Calculated properties

[r2SCAN] ordered Sr₀.₅Ca₀.₅PtSi₀.₅Ge₂.₅ [#38]: mean Ca–neighbor distance (18 nearest neighbors) = 3.401 Å
[LDA] AlB2-type TiB₂ [#191], Cl on the B site, 1-in-16 replacement (remark: doubtful: it includes the strain energy of another functional's geometry): substitution energy E_sub = 7.7 eV
[r2SCAN+rVV10] MgSnCoF₆ [#149], (112̄0) slab, d_slab = 5.3 Å (remark: doubtful: it includes the strain energy of another functional's geometry): surface energy γ = 0.5 J m⁻²
[r2SCAN+rVV10] TlFeS₂ [#12], neutral Tl self-interstitial, simulation box of 32 atoms: spin polarization around the Fermi energy = 81.29 %, total spin magnetic moment of the cell = 25 μB, highest spin magnetic moment among all atomic sites = 2.779 μB
[r2SCAN] Nb₅Ge [#65], neutral vacant Ge site, simulation box of 24 atoms (remark: doubtful: the result may have an error that comes from the set-up or the analysis): average displacement of first-nearest-neighbor atoms away from the defect site = -0.030 Å
[PBEsol] Ba₂Rh₃PdSb₄ [#21], Ge on the Sb site (site 2 of 3), 1-in-12 replacement: substitution energy E_sub = 0.3 eV
[vdW-DF-C09] NbMo₄SSe₉, neutral vacant Se site (site 2 of 5) in a sheet, simulation box of 30 atoms: mean density of states in a window of roughly ±0.4 eV centred on EF = 0.454 states/eV per atom
[PBEsol] Na₄NpO₅ [#87], F on the O site (6-fold site), 1-in-15 replacement: total spin magnetic moment of the cell = 4 μB, highest spin magnetic moment among all atomic sites = 1.209 μB
[r2SCAN] TaPd₆Te [#123]: mean density of states in a window of roughly ±0.4 eV centred on EF = 0.476 states/eV per atom
[HSE06] ZrRu₂Ge₂ [#139]: elastic stiffness constant C33 = 307.9 GPa, elastic stiffness constant C44 = 56.42 GPa, Poisson's ratio (Voigt–Reuss–Hill average) = 0.333, longitudinal wave velocity of the polycrystalline aggregate = 5.665 km s⁻¹, isotropic aggregate VS = 2.838 km s⁻¹, θD from the mean sound velocity = 372.8 K
[HSE06] ZnIn₂SiO₆ [#148], Ga on the Si site, 1-in-4 replacement: computed largest gap near EF = 3.211 eV, computed energy gap between occupied and unoccupied states = 0.000 eV
[PBEsol] TaNb₆Pd [#139], neutral vacant Ta site, 32-site supercell, all Δμ = 0 relative to the elemental phases: formation energy = 2.4 eV